DFT results

r²SCAN predicts that titanium-doped ZrO2 in the polar Pca2_1 phase, Ti on 6.25% of cation sites ((111) film at +2% biaxial strain, one quasi-random Zr30Ti2O64 cell, lowest unconstrained path found for polarization reversal in 32 formula units) (remark: not checked against measurements) has a ferroelectric switching barrier of 10.9 meV per formula unit.